DFT results

With LAK on r2SCAN geometries, we obtain for a Zn atom (bonded to 4 O; 3.90 Å from the defect) at an O vacancy holding one H (charge +1; as H on metal; the missing O was bonded to 2 In and 2 Zn; nearest metals Zn at 1.9 Å, In at 2.1 Å, In at 2.5 Å, Zn at 3.0 Å and Ga at 3.4 Å) in non-crystalline In–Ga–Zn oxide with [In]:[Ga]:[Zn] = 1:1:2 (remark: such values missed their lab check; a learned potential made the glass) a ⁶⁷Zn NQCC (C_Q) of -5.7 MHz.
Calculations on a Zn atom (neighbours O at 1.95, 2.01 and 2.04 Å; H at 1.59 Å; nearest metal Zn at 2.71 Å; 1.59 Å from the defect) at interstitial H (charge -1; as H on metal; nearest metals Zn at 1.6 Å, Zn at 2.0 Å, In at 2.7 Å, Ga at 2.8 Å and Zn at 3.1 Å) in a-InGaZnO4 model prepared by cooling at 270 K/ps with LAK on r2SCAN geometries (remark: such values missed their lab check; a learned potential made the glass; usually not the lowest form at this charge; includes a lasting rearrangement of the glass) yield a ⁶⁷Zn NQCC (C_Q) of -21.6 MHz and an EFG tensor asymmetry of 0.65.
With LAK on r2SCAN geometries, we obtain for a Zn atom (neighbours O at 1.92, 2.00, 2.01 and 2.02 Å; nearest metal Zn at 2.86 Å; 3.33 Å from the defect) at an O vacancy (charge +2; the missing O was bonded to 1 In, 1 Ga and 1 Zn; nearest metals Zn at 2.4 Å, Ga at 2.7 Å, In at 2.8 Å, Zn at 3.2 Å and Zn at 3.3 Å) in non-crystalline In–Ga–Zn oxide with [In]:[Ga]:[Zn] = 5:1:6 (remark: such values missed their lab check; a learned potential made the glass) a ⁶⁷Zn NQCC (C_Q) of 23.2 MHz and an EFG tensor asymmetry of 0.28.
With LAK on r2SCAN geometries, we obtain for a Zn atom (bonded to 4 O; 3.28 Å from the defect) at an O vacancy (charge 0; the missing O was bonded to 2 Ga and 1 Zn; nearest metals Ga at 1.4 Å, Ga at 1.6 Å, Zn at 1.7 Å, Zn at 3.3 Å and Zn at 3.4 Å) in amorphous ternary oxide containing gallium and zinc in a mole ratio of 1 to 5 (remark: such values missed their lab check; a learned potential made the glass) a ⁶⁷Zn NQCC (C_Q) of 23.0 MHz.
Calculations on a Zn atom (bonded to 4 O at 1.93 to 2.02 Å) (the higher in coupling of 2 such) in amorphous ternary oxide containing indium and zinc in a mole ratio of 1 to 3 (defect-free, quenched sample 1) with HSE06 on r2SCAN geometries (remark: such values missed their lab check; a learned potential made the glass) yield a ⁶⁷Zn NQCC (C_Q) of 17.5 MHz.
Calculations on a Zn atom (bonded to 4 O; 3.55 Å from the defect) at an O vacancy (charge 0; the missing O was bonded to 1 In and 4 Zn; nearest metals Zn at 1.7 Å, Zn at 1.7 Å, In at 2.3 Å, Zn at 2.3 Å and Zn at 2.4 Å) in amorphous ternary oxide containing indium and zinc in a mole ratio of 1 to 5 with HSE06 on r2SCAN geometries (remark: such values missed their lab check; a learned potential made the glass; it may ionize in a larger cell) yield a ⁶⁷Zn NQCC (C_Q) of -11.6 MHz.
With r2SCAN, we obtain for a Zn atom (bonded to 4 O; 3.99 Å from the defect) at an O vacancy (charge 0; the missing O was bonded to 1 In, 1 Ga and 1 Zn; nearest metals Ga at 1.6 Å, Zn at 1.7 Å, In at 2.3 Å, In at 3.0 Å and Zn at 3.1 Å) in non-crystalline In–Ga–Zn oxide with [In]:[Ga]:[Zn] = 4:2:3 (remark: such values missed their lab check; a learned potential made the glass) a ⁶⁷Zn NQCC (C_Q) of 15.7 MHz and an EFG tensor asymmetry of 0.65.
With HSE06 on r2SCAN geometries, we obtain for a Zn atom (bonded to 4 O; 2.86 Å from the defect) at an O vacancy holding one H (charge -1; as H on metal; the missing O was bonded to 4 Zn; nearest metals Zn at 1.5 Å, Zn at 1.7 Å, In at 2.1 Å, Zn at 2.7 Å and Zn at 3.3 Å) in amorphous In-Ga-Zn oxide (In:Ga:Zn = 1:1:4) (remark: such values missed their lab check; a learned potential made the glass; it may ionize in a larger cell; metals trap two of the electrons, and in HSE06 such forms are almost never as stable as charge +1; the sign means little, as η is near 1) a ⁶⁷Zn NQCC (C_Q) of 24.4 MHz.
With HSE06 on r2SCAN geometries, we obtain for a Zn atom (bonded to 5 O; 2.94 Å from the defect) at interstitial H (charge +1; as a hydroxyl; nearest metals Zn at 2.5 Å, In at 2.7 Å, In at 2.7 Å, In at 2.7 Å and Zn at 2.9 Å) in non-crystalline In–Ga–Zn oxide with [In]:[Ga]:[Zn] = 2:1:3 (remark: such values missed their lab check; a learned potential made the glass; includes a lasting rearrangement of the glass) a ⁶⁷Zn NQCC (C_Q) of 14.0 MHz.
With r2SCAN, we obtain for a Zn atom (bonded to 4 O; 2.61 Å from the defect) at interstitial H (charge +1; as a hydroxyl; nearest metals Ga at 2.3 Å, Ga at 2.5 Å, Zn at 2.6 Å, In at 2.7 Å and Zn at 3.2 Å) in amorphous In-Ga-Zn oxide (In:Ga:Zn = 2:2:1) (remark: such values missed their lab check; a learned potential made the glass) a ⁶⁷Zn NQCC (C_Q) of -22.0 MHz and an EFG tensor asymmetry of 0.84.
With r2SCAN, we obtain for a Zn atom (bonded to 4 O; to 5 O without the defect; 2.28 Å from the defect) at an O vacancy (charge 0; the missing O was bonded to 1 In, 1 Ga and 2 Zn; nearest metals Ga at 1.5 Å, Zn at 1.5 Å, Zn at 2.3 Å, In at 2.7 Å and Ga at 3.4 Å) in non-crystalline In–Ga–Zn oxide with [In]:[Ga]:[Zn] = 1:3:2 (remark: such values missed their lab check; a learned potential made the glass) a ⁶⁷Zn NQCC (C_Q) of 27.3 MHz and an EFG tensor asymmetry of 0.71.
Calculations on a Zn atom (neighbours O at 1.83, 1.84 and 2.04 Å; nearest metal In at 2.90 Å; 2.4 Å from the defect) at an O vacancy (charge +2; the missing O was bonded to 1 Ga and 2 Zn; nearest metals Zn at 2.4 Å, Zn at 2.5 Å, Ga at 2.7 Å, In at 2.9 Å and Ga at 3.4 Å) in amorphous In-Ga-Zn oxide (In:Ga:Zn = 5:1:3) with HSE06 on r2SCAN geometries (remark: such values missed their lab check; a learned potential made the glass; the sign means little, as η is near 1) yield a ⁶⁷Zn NQCC (C_Q) of -48.9 MHz and an EFG tensor asymmetry of 0.94.